DFT results

- pyrite CuS₂, neutral point defect V_{Cu}, 24-atom simulation cell: GGA-PBE density of states within about 0.4 eV of the Fermi level 0.502 states/eV per atom
- RuIr in P-3m1, (10-10) surface, 4.7 Å film: GGA-PBEsol density of states within about 0.2 eV of the Fermi level 1.042 states/eV per atom
- AlB₅N₆ in #8: LDA calculated widest gap near the Fermi level 4.408 eV, calculated gap between filled and empty levels 4.408 eV
- ordered CaHf₀.₂₅Zr₀.₇₅Te₃ in #2: GGA-PBEsol volume 29.7 Å³/atom
- lead titanium niobium oxide (Pb₂TiNbO₆) in #123, neutral point defect V_{O} (next to 2 Nb), 30-atom simulation cell: GGA-PBEsol mean outward shift of the defect site's first shell of neighbours 0.056 Å, largest shift of a host atom 0.189 Å
- ordered Ga₀.₅Al₀.₅P₀.₅As₀.₅ in #160, neutral point defect Pᵢ, pure-element reservoirs, 28-atom supercell: optB86b-vdW (remark: doubtful: it includes the strain energy of another functional's geometry) defect formation energy 3.05 eV
- Heusler TiRu2Al in Fm-3m, Mn substituting for Ti, 1 in 8: GGA-PBEsol net spin moment of the cell 2.038 μB, largest spin moment on one atom 2.417 μB
- alpha-Si₃N₄, point defect O_{N} (site 2 of 4), 1 out of 16: GGA-PBE lattice constant a 7.904 Å, lattice constant c 5.662 Å, mean distance from the doped site to its 3 nearest neighbours 1.840 Å, change in volume per atom 1.477 %